DFT results

| Crystal | System | Theory | Remark | Core-level Si 2p binding-energy shift (relative to the mean line inside the amorphous SiO2 without the defect) [eV] | Initial-state part of the Si 2p shift (relative to the mean line inside the amorphous SiO2 without the defect) [eV] | Final-state (screening) part of the Si 2p shift (relative to the mean line inside the amorphous SiO2 without the defect) [eV] |
|---|---|---|---|---|---|---|
| amorphous SiO$_2$ film on a monolayer of MoS$_2$ | Si atom (bonded to 4 O at 1.54 to 1.67 Å; 1.5 Å from the defect's centre; 2.0 Å into the amorphous SiO2 from the interface) at an O dangling bond (backed by one Si) (charge -1; 0.7 Å into the amorphous SiO2 from the interface) in a stack | PBEsol ΔSCF on HSE06+D3(BJ) geometries | atoms' shifts narrowly missed their lab check; one small model of the interface; the frozen core made Si's shifts 12% too large in test molecules | -2.66 | -2.22 | -0.44 |